Simulation summary

Compound	Symmetry	System	Theory	Remark	Surface energy [J/m²]
BeAl2O4	Fd-3m	(210) surface	r2SCAN	-	2.1
ZnScInSnO₆	R3, no. 146	(011̄5)-oriented surface	r2SCAN	-	1.5
In₄SbAs₃	P2₁/m, no. 11	(011)-oriented surface	r2SCAN+rVV10	-	0.6
ZnGaAl₂SiN₅	P2₁, no. 4	(101)-oriented surface	r2SCAN	-	2.1
AlHf₃N₅	P3̄1m, no. 162	(21̄1̄3)-oriented surface	r2SCAN	may be polar	1.3
NaY₂S₃	Immm, no. 71	(011)-oriented surface	r2SCAN	-	0.8
V2GeSiAs2	P-4m2	(001) surface	r2SCAN	-	1.1
BaYGe	Pnma, no. 62	(001)-oriented surface	r2SCAN	-	0.6
In4GaAs5	R3m	(11-23) surface	r2SCAN+rVV10	-	0.8
Ti₃Pd₂AuBN₂	P3̄m1, no. 164	(0001)-oriented surface	r2SCAN	-	1.0
CsThIr₄Si₄	P4/mmm, no. 123	(001)-oriented surface	r2SCAN	-	0.3
half-Heusler HfIrBi	-	(100)-oriented surface	r2SCAN	-	1.7